First-principles data

WIrNi2Ge2 (P4mm) | PET-OMat-S (machine-learned potential) (remark: without LO-TO splitting) | highest Γ-point phonon frequency 291 cm-1
CsHgAlF6 (P312) | r²SCAN | conduction-band effective mass 0.86 mₑ